{"formula": "rocksaline MgMoN2", "case": "Co_Mg, in the growth regime where the defect forms most readily", "xc": "r²SCAN with HSE06 band edges", "formation energy with Fermi level in mid gap [eV]": 1.13}